Calculated properties

Compound, Space group, System, Method, Remark, Result
Ir2Pd3 intermetallic, "R-3m, no. 166", "(10-11) slab, slab thickness = 4.7 Å", GGA-PBEsol, -, DOS within ~0.2 eV of EF 1.354 states/eV per atom
Fe2Co intermetallic, "I4/mmm, no. 139", "(110) slab, slab thickness = 7.9 Å", GGA-PBEsol, -, surface energy per unit area 2.77 J/m^2
YPo, Fm-3m, "(001) surface, 15.6 Å film", r²SCAN+rVV10, -, calculated band gap Eg 0.00 eV
CoPdSi4 (cobalt palladium silicide), "R-3m, no. 166", -, MACE-MPA-0 (machine-learned potential), -, arithmetic mean of the Voigt and Reuss shear moduli 48.01 GPa; E_VRH 131.7 GPa; single-crystal elastic constant C11 223.7 GPa; single-crystal elastic constant C12 128.0 GPa; single-crystal elastic constant C13 148.9 GPa; single-crystal elastic constant C33 244.2 GPa
Ag4AlGaB2S8, "C2, no. 5", -, PET-OMAD-S (machine-learned potential), -, bulk elastic modulus 83 GPa
Cd5ZnS4Se2, "P3m1, no. 156", "neutral vacancy on the S sublattice (site 4 of 4), calculated in a cell of 36 atoms", DD-RSH-CAM, -, calculated largest energy gap near the Fermi level 2.033 eV; calculated ε(lowest unoccupied) − ε(highest occupied) 2.033 eV
Ta2WV3C6 (tantalum tungsten vanadium carbide), "C2/m, no. 12", "neutral vacancy on the vanadium sublattice (site 1 of 2), 24-atom supercell, elemental reference states", mBEEF, doubtful: it includes the strain energy of another functional's geometry, E_f 4.14 eV
PdAuCuSn2 intermetallic, "P3m1, no. 156", "(11-20) slab, slab thickness = 8.8 Å", GGA-PBEsol, -, surface energy per unit area 0.83 J/m^2
HfPd12In3 intermetallic, "P4/mmm, no. 123", "Pt substitutional on Pd (site 2 of 5), site fraction 1/24", HSE, doubtful: it includes the strain energy of another functional's geometry, substitutional energy 0.20 eV
PdTe5 (palladium telluride), "P2/m, no. 10", "Pb substitutional on Pd, site fraction 1/4", HSE, -, substitutional energy 1.30 eV
CaZnSbH, "R3m, no. 160", -, GGA-PBEsol, -, single-crystal elastic constant C33 105.9 GPa; single-crystal elastic constant C44 31.79 GPa; polycrystalline Poisson's ratio ν (Hill average) 0.209
Zn2SSe, Pm, "P substituting for Se (site 2 of 4), 1 in 8", GGA-PBEsol, -, calculated largest energy gap near the Fermi level 1.386 eV; calculated ε(lowest unoccupied) − ε(highest occupied) 0.000 eV
SrPtGa3 intermetallic, "I4mm, no. 107", "(100) slab, slab thickness = 6.5 Å", GGA-PBEsol, doubtful, DOS within ~0.2 eV of EF 0.468 states/eV per atom
MnSnF6 (manganese tin fluoride), "P-1, no. 2", "Fe substitutional on Mn, site fraction 1/4", BEEF-vdW, -, total spin magnetic moment of the cell 1 Bohr magnetons; largest single-site spin moment (m_max) 4.593 Bohr magnetons
Ca2Pd6As3 (calcium palladium arsenide), "P31m, no. 157", "Sc substitutional on Ca, site fraction 1/6", BEEF-vdW, -, substitutional energy 0.56 eV
Li2SiO3(110), "Cmc2_1, no. 36", slab thickness = 14.0 Å, r²SCAN+D3(BJ), doubtful: it includes the strain energy of another functional's geometry, surface energy per unit area 1.30 J/m^2
V2Ni13 intermetallic, "P-1, no. 2", -, GGA-PBEsol, -, DOS within ~0.4 eV of EF 1.316 states/eV per atom
FeBi2 intermetallic, "I4/mcm, no. 140", -, GGA-PBEsol, -, single-crystal elastic constant C13 61.35 GPa; single-crystal elastic constant C33 128.5 GPa; single-crystal elastic constant C44 19.29 GPa; largest single-site spin moment (m_max) 2.484 Bohr magnetons; polycrystalline Poisson's ratio ν (Hill average) 0.348; longitudinal sound speed in the polycrystalline material 3.096 km s⁻¹
BiO2 (bismuth oxide), "Pnna, no. 52", "Ge substitutional on Bi (site 1 of 2), site fraction 1/16", SCAN+rVV10, doubtful: it includes the strain energy of another functional's geometry, substitutional energy 0.45 eV
BaPb3Se3S, "I4/mmm, no. 139", -, r²SCAN, -, conduction-band effective mass 0.20 mₑ
Ba3O2 (barium oxide), "I4_1md, no. 109", "(110) slab, slab thickness = 8.2 Å", r²SCAN, -, DOS within ~0.2 eV of EF 0.530 states/eV per atom
ScNiGe, Pnma, -, SCAN+rVV10, -, DOS within ~0.4 eV of EF 0.457 states/eV per atom
LiCrSe2 (lithium chromium selenide), "P-3m1, no. 164", "(11-20) slab, slab thickness = 10.9 Å", GGA-PBEsol, -, largest single-site spin moment (m_max) 2.915 Bohr magnetons
La2ScZrAs4 (lanthanum scandium zirconium arsenide), "P2/m, no. 10", "neutral vacancy on the Zr sublattice, calculated in a cell of 32 atoms", r²SCAN+SOC, -, DOS within ~0.4 eV of EF 0.216 states/eV per atom